Computed values

HSE06 predicts that Cd2MnS3 (P63mc) (remark: not the ground state) has a lowest optical phonon at the zone centre (negative if imaginary) of 27.84 cm⁻¹.
r2SCAN gives La2Ge2Se (R-3m) a lowest optical phonon at the zone centre (negative if imaginary) of 87.34 cm⁻¹.
BEEF-vdW gives NiWTe (P3m1) a lowest optical phonon at the zone centre (negative if imaginary) of 99.94 cm⁻¹.
MACE-MPA-0 (machine-learned potential) gives Y2SnTe4 (C2/m) a lowest optical phonon at the zone centre (negative if imaginary) of 44.26 cm⁻¹.
PET-OMAD-S (machine-learned potential) predicts that Ga5BN6 (P3m1) has a lowest optical phonon at the zone centre (negative if imaginary) of 73.24 cm⁻¹.
PBEsol predicts that SrIn5 (P6/mmm) (+1.12% shear strain between [11-20] and [0001]) has a lowest optical phonon at the zone centre (negative if imaginary) of 34.36 cm⁻¹.
PBEsol predicts that La2Ru3Pt (R-3m) (on the lattice of La2Ru3Co) has a lowest optical phonon at the zone centre (negative if imaginary) of 67.82 cm⁻¹.
BEEF-vdW gives Ir2Zn3 (P-3m1) a lowest optical phonon at the zone centre (negative if imaginary) of 76.35 cm⁻¹.
PBEsol gives Mg2VTaN4 (P2/m) a lowest optical phonon at the zone centre (negative if imaginary) of 137.9 cm⁻¹.
PBEsol gives Mg2La2CuAgP4 (Cm) a lowest optical phonon at the zone centre (negative if imaginary) of 80.33 cm⁻¹.
PBEsol gives AgCuIn2Te4 (I-42m) a lowest optical phonon at the zone centre (negative if imaginary) of 36.70 cm⁻¹.
PBEsol gives In4NAs2P (R3m) a lowest optical phonon at the zone centre (negative if imaginary) of 32.79 cm⁻¹.